Computed values

MnFePtNi₅ (Pmm2, No. 25) | PET-OMat-S (machine-learned potential) | lowest zone-centre optic mode frequency (negative when imaginary): 119.5 cm^-1
SnSiO₄ (Cmmm, No. 65), -3% biaxial strain in the (001) plane, other dimensions held | PBEsol | lowest zone-centre optic mode frequency (negative when imaginary): 81.42 cm^-1 | mean high-frequency relative permittivity: 3.883
Y₂Te₂S (R-3m, No. 166), on the lattice of Bi2Te2S | LDA | lowest zone-centre optic mode frequency (negative when imaginary): 48.95 cm^-1
2H-LiNbS2 (P63/mmc), at 8 GPa | PBE | lowest zone-centre optic mode frequency (negative when imaginary): 74.33 cm^-1 | mean high-frequency relative permittivity: 12.28 | polarization-averaged long-wavelength refractive index: 3.504
InGaAs2 (P3m1) | PET-OMat-S (machine-learned potential) | lowest zone-centre optic mode frequency (negative when imaginary): 43.52 cm^-1
Na2SO4 (Cmcm) | r²SCAN | lowest zone-centre optic mode frequency (negative when imaginary): 23.96 cm^-1
YGaN₂ (Pmc2₁, No. 26) | PET-OMAD-S+D3(BJ) (machine-learned potential) | lowest zone-centre optic mode frequency (negative when imaginary): 78.60 cm^-1
LiMg2Pt (Fm-3m) | PBEsol | lowest zone-centre optic mode frequency (negative when imaginary): 162.4 cm^-1